First-principles data

RPBE on rescaled r2SCAN geometries run on Cu (Fm-3m, #225), interstitial N paired with Ta substituting for Cu, 108-site supercell, pair separation 1.90 Å, 4 common host neighbors, N coordinated by 5 Cu (remark: not checked against measurements) finished: binding energy (positive for attraction) = 1.395 eV